First-principles data

DFT-PBEsol gives ordered K0.5Na0.5AlTe2 (I422) (+3% strain along the [001] axis, no transverse cell relaxation) (remark: without LO-TO splitting) a highest-frequency Γ mode without LO–TO splitting of 326 cm-1.